First-principles data

formula; symmetry; case; functional; remark; result
GaIn5P4Sb2; C222, orthorhombic; -; HSE06 hybrid DFT; -; "calculated largest E_g near the Fermi energy 0.690 eV; calculated E_LUMO − E_HOMO 0.690 eV"
CaCoF5; C2/c; Sr substituting for Ca, 1 in 4; HSE12; not the ground state; "calculated largest E_g near the Fermi energy 4.938 eV; calculated E_LUMO − E_HOMO 4.938 eV; net magnetic moment of the simulation cell (spin only) 16 Bohr magnetons; maximum site-projected spin moment 3.366 Bohr magnetons"
Cu2HgGeS3Se; Cm; -; B1WC; -; "calculated largest E_g near the Fermi energy 0.965 eV; calculated E_LUMO − E_HOMO 0.965 eV"
vanadium selenide VSe; Cmcm, orthorhombic; substitutional W on the vanadium site (W_V), 1 out of 16; evGW0@r²SCAN; -; "calculated largest E_g near the Fermi energy 0.968 eV; calculated E_LUMO − E_HOMO 0.968 eV"